Computed values

formula & symmetry & case & theory & remark & result \\
\hline
Si(100)-(2×1), with one H on each dimer atom & - & gain peak (mostly the antisymmetric N-C stretch of CH2 bonded to C and N; the lower in wavenumber of 2 such) in the infrared difference spectrum (after less before, reacting groups only, field normal to the surface, 20 cm-1 line width) of the step Si-H* + Hf(NEt2)4 → Si-Hf(NEt2)3* + HNEt2, 1.2 nm² cell & r2SCAN+rVV10 & the product may have lower forms & vibrational frequency in the harmonic approximation 1168 cm⁻¹ \\
MgAl2O4 spinel & Fd-3m & Bi on Mg's site & DD-RSH-CAM & - & lowest stable charge state -1 e \\
the reaction MoOF4* → MoOF3* + F* on Mo(110) precovered with 10.7 CO per nm² & - & 1.12 nm² cell & RPBE//rev-vdW-DF2 & any barrier to entering the layer is left out & TS energy vs. gas-phase reactant 1.44 eV \\
amorphous In-Ga oxide (In:Ga = 1:5) & - & In atom (bonded to 5 O at 2.08 to 2.34 Å), defect-free, quenched sample 6 & LAK on r2SCAN geometries & such values missed their lab check, which had only other elements; a learned potential made the glass & ¹¹⁵In NQCC (C_Q) -190 MHz \\
monoclinic ZrO2 & P21/c & Pt on Zr's site, charge -3, spin 1/2, about C1 symmetry, nucleus: Pt with 4 O at 2.02 to 2.33 Å and 1 Zr at 2.79 Å, part of the defect and with the most spin & r2SCAN on HSE06 geometries & this charge is never the stable one & Voronoi atomic spin population ρ 0.611 electrons \\
bare Ru(0001) & - & band of the C-O stretch of CO bonded to Ni (one mode per cell) at the reacting site after the step Ni(CO)4 → Ni(CO)3* + CO*, 1.0 nm² cell & rev-vdW-DF2 & not checked against measurements; the product may have lower forms & infrared band strength per cell for out-of-plane polarisation 350 km/mol \\
amorphous Ga-Zn-O with Ga:Zn = 1:5 & - & O atom (neighbours Ga at 1.87 Å (which has 4 O), Zn at 1.96 Å (4 O), Zn at 2.02 Å (3 O), Zn at 2.26 Å (4 O); 2.62 Å from the defect) at an O vacancy (charge 0; the missing O was bonded to 1 Ga and 2 Zn; nearest metals Ga at 1.5 Å, Zn at 1.5 Å, Zn at 1.8 Å, Ga at 3.1 Å and Zn at 3.2 Å) & HSE06 ΔSCF on r2SCAN geometries & not checked against measurements; a learned potential made the glass & O 1s core-level binding energy shift relative to the O average in the defect-free film 0.12 eV \\
wurtzite GaN & - & cadmium-magnesium pair (CdGa–MgGa), charge 0, spin 1, about Cs symmetry, nucleus: Ga with 4 N at 1.92 to 1.95 Å, 3.82 Å from the atom with the most spin, mean of 2 alike & DD-PBE0 on HSE06 geometries & - & nuclear quadrupole coupling constant (NQCC) of gallium-69 -5.20 MHz; Voronoi atomic spin population ρ 0.000 electrons \\
dissociation of adsorbed BH3 into BH2* and H* on Rh(111) bearing 1.3 hexafluoroacetylacetonate per nm² & - & 1.57 nm² cell, hfac: hexafluoroacetylacetonate & r2SCAN+rVV10//rev-vdW-DF2 & the same calculation in rev-vdW-DF2 missed its lab check on clean surfaces' barriers; the slab's lower magnetic state isn't used; the clean surface's cell may differ in width & ΔΔE_TS (covered − clean, each vs. gas phase) 0.03 eV \\
one F atom on free-standing monolayer 1H-WS2 with two S vacancies, one in each face and as close as they can be & - & - & r2SCAN+rVV10 & barely checked against measurements & adsorption energy at the most favorable site (isolated-atom reference, positive if exothermic) 4.16 eV; energy relative to ½ F2, at its deepest site -3.31 eV; change in adsorption energy from the pristine sheet to the deepest site, negative if more strongly bound -2.84 eV \\
diffusion of the interstitial N along the coincidence interface of Al-terminated θ-CuAl2(001) with two sheets of graphene & - & matched at 3:20 surface cells, rotated by 15°, graphene strained by 3.5% and -0.4% & r2SCAN+rVV10 & the same calculation in r2SCAN missed its lab check; an idealized interface & migration energy along [010] 1.46 eV; migration energy along [-100] 1.46 eV; migration barrier along the easiest direction, referenced to bulk -0.30 eV; migration barrier in the easiest direction minus the bulk's, plus the segregation energy -0.21 eV \\
NH2/NH-terminated amorphous Si3N4 after structural rearrangement & - & one impact of a neutral 5 eV O atom, incident along the normal, on a line that passes 1.12 Å from N 4.2 Å below the top and 0.41 Å from Si 5.2 Å below the top, slab at 0 K & RPBE on r2SCAN geometries & not checked against measurements; one trajectory, not a mean; a learned potential made the glass & net energy change after the O impact: relaxed slab with the O plus whatever left it at rest, minus pristine slab plus free O -1.05 eV \\